One CH4 molecule in densified a-SiO2 (single-cell bottleneck in a ring containing 8 silicon and 8 oxygen atoms, center-to-nearest-atom distance 1.65 Å in the pristine glass, closest approach 1.94 Å between H and O) was studied in r²SCAN+rVV10 (remark: not checked against measurements; the glass is a bond-switching model), where its bottleneck energy of the easiest permeation path through the glass, relative to the permeant in vacuum equals 2.49 eV, its diffusion barrier (highest point on the lowest-barrier path through the glass, relative to the lowest-energy site) equals 2.64 eV and its zero-point energy (ZPE) correction to the energy barrier for permeation equals 0.18 eV.